First-principles data

According to HSE06 (relaxed in HSE06), nitrogen incorporated in place of oxygen in a low-density amorphous InGaZnO4 network (mass density 4.75 g/cm³) (at an O site originally bonded to Ga at 1.82 Å, In at 2.15 Å, In at 2.16 Å, Fermi level at the conduction band minimum, against ½N2 and ½O2) (remark: a learned potential made the glass; not checked against measurements, and a related check on crystals missed; one site in one model) has an energy of formation for charge state +1 of 6.44 eV, an energy of formation for charge state 0 of 4.57 eV and an energy of formation for charge state -1 of 3.74 eV. At the HISS level, interstitial O in amorphous In-Ga-Zn oxide (In:Ga:Zn = 2:1:3) (at a site where it rests at charge 0 as a peroxide ion, with O bonded to In at 2.16 Å, In at 2.25 Å, In at 2.29 Å, and O bonded to Zn at 2.07 Å, Zn at 2.10 Å, Fermi level at the conduction band minimum, against ½O2) (remark: a learned potential made the glass; not checked against measurements, and a related check on crystals missed; a single hole may be bound too weakly; one site in one model; a lower form of another sort isn't counted) shows an energy of formation for charge state -1 of 0.20 eV. According to r2SCAN+rVV10//rev-vdW-DF2, adsorbed N atom on Ru(0001) (remark: the same calculation in rev-vdW-DF2 missed its lab check) has a formation energy w.r.t. NH3(g) + H2(g) of -0.38 eV. At the rev-vdW-DF2 level, CH3C adsorbed on Al-terminated γ-TiAl(110) (remark: this method missed its lab check) shows a formation energy w.r.t. CH4(g) + H2(g) of 1.45 eV. According to r2SCAN+rVV10//rev-vdW-DF2, MeCp adsorbed on Si-terminated PtSi(011) (axes b < a < c) (remark: the same calculation in rev-vdW-DF2 missed its lab check) has a formation energy w.r.t. CH4(g) + H2(g) of 5.64 eV. According to RPBE//rev-vdW-DF2, adsorbed CH2CH(CH2)O on Rh(211) (remark: the same calculation in rev-vdW-DF2 missed its lab check) has a formation energy referenced to gas-phase CH4, H2O and H2 of 4.33 eV. At the HISS level, an O vacancy near the interface of amorphous HfO2 on amorphous InGaZnO4 (2.4 Å into the amorphous InGaZnO4 from interface 1, at a site bonded to 1 Ga + 2 In + 1 Zn, Fermi level at the VBM of amorphous InGaZnO4, against O2 molecules) (remark: one site in one model; includes a wider rearrangement of the stack; not converged with the cell's size; a lower structure may be missing; not checked against measurements) shows a formation energy for a defect charge of +2 of -4.04 eV. According to optB88-vdW//rev-vdW-DF2, the Ti(HI)(NH)I2 adsorbate on the N/Ti-terminated TiN(100) facet (remark: the same calculation in rev-vdW-DF2 missed its lab check; some starts fell apart, so it may be short-lived) has a formation energy w.r.t. Ti(s) + HI(g) + NH3(g) + H2(g) of -5.97 eV. According to rev-vdW-DF2, SiH2N(CH3)2 on tetragonal MoSi2(112) with Si termination (remark: this method missed its lab check) has a formation energy with CH4(g), NH3(g), SiH4(g) and H2(g) as reference species of -0.11 eV. According to r2SCAN+rVV10//rev-vdW-DF2, the NH2 adsorbate on the Al/Sc-terminated Al3Sc(111) facet (remark: the same calculation in rev-vdW-DF2 missed its lab check) has a formation energy w.r.t. NH3(g) + H2(g) of -1.10 eV. According to RPBE, the surface vacancy on fcc Ir(331) (in a larger cell of 180 sites, ideal cut) (remark: not checked against measurements) has a formation energy, with the bulk as the reference state of 0.73 eV. At the optB88-vdW//rev-vdW-DF2 level, Mo(CH2CCH2)Cp(CO)2 adsorbed on Mo(111) (remark: the same calculation in rev-vdW-DF2 missed its lab check) shows a formation energy w.r.t. Mo(s) + CH4(g) + H2O(g) + H2(g) of 7.63 eV. According to RPBE//rev-vdW-DF2, CH adsorbed on Ni/Si-terminated NiSi(010) (axes b < a < c) (remark: the same calculation in rev-vdW-DF2 missed its lab check) has a formation energy w.r.t. CH4(g) + H2(g) of 1.23 eV. At the HSE06 level, O interstitial in 5:1:6 (In:Ga:Zn) amorphous In-Ga-Zn oxide (at a site where it rests at charge 0 as a peroxide ion, with O bonded to Zn at 2.15 Å, In at 2.26 Å, Zn at 2.45 Å, and O bonded to Zn at 2.01 Å, In at 2.23 Å, Ga at 2.32 Å, Fermi level at the conduction band minimum, against ½O2) (remark: a learned potential made the glass; not checked against measurements, and a related check on crystals missed; one site in one model) shows an energy of formation for charge state 0 of 0.77 eV and an energy of formation for charge state -2 of -0.07 eV. According to HSE06, the N_O defect in a-In-Ga-Zn-O with a cation ratio of In:Ga:Zn = 1:4:1 (at an O site originally bonded to Ga at 1.85 Å, Ga at 1.91 Å, Ga at 2.01 Å, Fermi level at the conduction band minimum, against ½N2 and ½O2) (remark: a learned potential made the glass; not checked against measurements, and a related check on crystals missed; one site in one model) has an energy of formation for charge state +1 of 4.71 eV and an energy of formation for charge state -1 of 3.49 eV. According to RPBE//rev-vdW-DF2, SiHI adsorbate on the silicon-terminated (111) face of TiSi2 in the C54 structure (remark: the same calculation in rev-vdW-DF2 missed its lab check) has a formation energy referenced to gas-phase SiH4, HI and H2 of -0.82 eV. At the optB88-vdW//rev-vdW-DF2 level, SiCH3 adsorbed on Co/Si-terminated CoSi(100) precovered with 7.7 O per nm² (1.17 nm² cell) (remark: the same calculation in rev-vdW-DF2 missed its lab check on clean surfaces; the surface itself rearranges; the layer rearranges into a lower form than its reference) shows a formation energy referenced to gas-phase CH4, SiH4 and H2 of -0.52 eV and a change in E_ads with respect to the pristine surface (positive = less strongly bound) of -0.33 eV. At the r2SCAN level, the peroxide state of self-trapped holes (charge +2) in amorphous Ga-Zn oxide with cation ratio Ga:Zn = 1:1 (on atoms within a few Å of an O site at the top of the valence band, originally bonded to Ga at 1.81 Å, Zn at 1.88 Å, Zn at 1.96 Å, Fermi level at the conduction band minimum, against the perfect film) (remark: a learned potential made the glass; not checked against measurements, and a related check on crystals missed; one site in one model; includes a lasting rearrangement of the glass; the holes would rather be in the valence band) shows an energy of formation for charge state +2 of 4.16 eV. At the HISS level, substitutional F at the O site in amorphous In2O3 (at an O site originally bonded to In at 2.04 Å, In at 2.05 Å, In at 2.10 Å, Fermi level at the conduction band minimum, against ½F2 and ½O2) (remark: a learned potential made the glass; not checked against measurements; one site in one model; may include the glass's own relaxation) shows an energy of formation for charge state +1 of -0.85 eV. According to DD-PBE0, N on O's site in amorphous In-Ga-Zn oxide (In:Ga:Zn = 2:2:1) (at an O site originally bonded to Ga at 1.89 Å, In at 2.08 Å, In at 2.09 Å, Fermi level at the conduction band minimum, against ½N2 and ½O2) (remark: a learned potential made the glass; not checked against measurements, and a related check on crystals missed; a single hole may be bound too weakly; one site in one model) has an energy of formation for charge state 0 of 4.54 eV. At the RPBE//rev-vdW-DF2 level, AlH3Cl adsorbed on θ-CuAl2(001) with Al termination (remark: the same calculation in rev-vdW-DF2 missed its lab check) shows an energy of formation from Al(s), HCl(g) and H2(g) of -1.68 eV. At the HSE06 level, a Ge vacancy near the interface of pseudomorphic Si0.5Ge0.5 on Si(001) (3.5 Å into the Si0.5Ge0.5 from interface 1, at a site bonded to 2 Ge + 2 Si, Fermi level at the VBM of Si0.5Ge0.5, against Ge) (remark: one site in one model; a nearby site is lower; a lower state of another sort isn't counted; not checked against measurements) shows a formation energy for a defect charge of 0 of 3.23 eV. At the HSE06 level, the N_O defect in a-In-Ga-Zn-O with a cation ratio of In:Ga:Zn = 5:1:3 (at an O site originally bonded to Zn at 2.06 Å, In at 2.09 Å, In at 2.12 Å, In at 2.46 Å, Fermi level at the conduction band minimum, against ½N2 and ½O2) (remark: a learned potential made the glass; not checked against measurements, and a related check on crystals missed; a single hole may be bound too weakly; one site in one model) shows an energy of formation for charge state 0 of 4.60 eV. At the HSE06 (relaxed in HSE06) level, F_O in amorphous Ga-Zn oxide (Ga:Zn = 5:1) (at an O site originally bonded to Ga at 1.82 Å, Ga at 1.84 Å, Ga at 1.95 Å, Fermi level at the conduction band minimum, against ½F2 and ½O2) (remark: a learned potential made the glass; not checked against measurements; one site in one model; may include the glass's own relaxation) shows an energy of formation for charge state +1 of 0.58 eV. At the HISS level, an interstitial N2 molecule in amorphous In-Ga oxide (In:Ga = 2:1) (at a site beside a void where it rests at charge 0 as an N2 molecule, with N bonded to Ga at 2.32 Å, and N bonded to In at 2.41 Å, Fermi level at the conduction band minimum, against N2 gas) (remark: a learned potential made the glass; not checked against measurements; without dispersion; one site in one model) shows an energy of formation for charge state 0 of 2.05 eV. At the HISS level, the F_O defect in a-In-Ga-Zn-O with a cation ratio of In:Ga:Zn = 1:2:1 (at an O site originally bonded to Ga at 1.95 Å, Ga at 1.98 Å, Zn at 2.03 Å, In at 2.16 Å, Fermi level at the conduction band minimum, against ½F2 and ½O2) (remark: a learned potential made the glass; not checked against measurements; one site in one model; the ion has left its site, so it's more like an interstitial near a neutral vacancy) shows an energy of formation for charge state -1 of 0.50 eV. According to HISS, F on O's site in amorphous In-Ga oxide (In:Ga = 1:2) (at an O site originally bonded to Ga at 1.89 Å, Ga at 2.10 Å, In at 2.21 Å, In at 2.24 Å, Fermi level at the conduction band minimum, against ½F2 and ½O2) (remark: a learned potential made the glass; not checked against measurements; one site in one model; includes a lasting rearrangement of the glass) has an energy of formation for charge state -1 of 0.04 eV. According to rev-vdW-DF2, CH3C(C)CH2 on Al-terminated RuAl(100) (remark: this method missed its lab check) has a formation energy w.r.t. CH4(g) + H2(g) of 4.03 eV. At the rev-vdW-DF2 level, CH2CCH on Si-terminated TaSi2(10-12) (remark: this method missed its lab check; the surface itself rearranges) shows a formation energy w.r.t. CH4(g) + H2(g) of 2.83 eV. According to RPBE//rev-vdW-DF2, the AlH3Cl adsorbate on the Al/Co-terminated CoAl(110) facet (remark: the same calculation in rev-vdW-DF2 missed its lab check) has an energy of formation from Al(s), HCl(g) and H2(g) of -2.83 eV. At the rev-vdW-DF2 level, TaCp adsorbed on N-terminated ε-TaN(10-11) (remark: this method missed its lab check) shows an energy of formation from Ta(s), CH4(g) and H2(g) of 3.93 eV. At the optB88-vdW//rev-vdW-DF2 level, Mo((CH3)3CN)2(HN(CH3)2)(N(CH3)2)N adsorbed on Mo/N-terminated β-Mo2N(001) (remark: the same calculation in rev-vdW-DF2 missed its lab check) shows a formation energy w.r.t. Mo(s) + CH4(g) + NH3(g) + H2(g) of 5.11 eV.